DFT results

Formula & Functional & Remark & Result \\
\hline
In0.5Al0.0625Ga0.4375As/Al0.0625Ga0.9375As0.625Sb0.375 heterostructure grown on InP(001) & HSE06 + spin-orbit coupling & - & conduction band offset ΔEc (positive if lower in In0.5Al0.0625Ga0.4375As) 0.353 eV; valence band offset ΔEv (positive if lower in Al0.0625Ga0.9375As0.625Sb0.375) -0.372 eV; calculated Eg(In0.5Al0.0625Ga0.4375As) 0.742 eV; calculated Eg(Al0.0625Ga0.9375As0.625Sb0.375) 0.722 eV \\
SrZrO3/SrSn0.75Zr0.25O3 heterostructure grown on SrZrO3(001) & a dielectric-dependent hybrid + spin-orbit coupling & this method failed a lab check: barrier for electrons & conduction band offset ΔEc (positive if lower in SrZrO3) -0.812 eV \\